the gas-phase reaction Co(Me-amd)2 → Co(Me-amd)(CH3) + CH3NCNCH3, Me-amd: N,N'-dimethylacetamidinate by transition-state theory on ωB97M-V//PBE0-D3(BJ) with Lindemann falloff (remark: this method missed its lab check on main-group rates; a ground state's spin is unsure; a bond opens before this saddle, over an unknown barrier) → log10 of an upper bound on the rate constant in s⁻¹ (300 °C, in 100 Pa of N2) -7.5
the gas-phase reaction Co(Me-amd)2 → Co(Me-amd) + Me-amd, Me-amd: N,N'-dimethylacetamidinate by a collision-limit estimate on r2SCAN-D4//PBE0-D3(BJ) with Lindemann falloff (remark: not checked against measurements; a ground state's spin is unsure) → log10 of an upper bound on the rate constant in s⁻¹ (300 °C, in 100 Pa of N2) -14.8